Computed values

## triclinic Al₃Ga₃In₂Sb₈ (P1, triclinic), In(Al) (q = 0) center (site 2 of 3), 32-site supercell
HSE06 results
average outward breathing displacement of the defect's nearest neighbours: 0.106 Å
maximum host-atom displacement: 0.136 Å

## tetragonal Pt₈Te (I4/mmm, tetragonal), V(Pt) (q = 0) center (next to 10 Pt and 2 Te), 27-site supercell
r²SCAN results
average outward breathing displacement of the defect's nearest neighbours: -0.077 Å
maximum host-atom displacement: 0.264 Å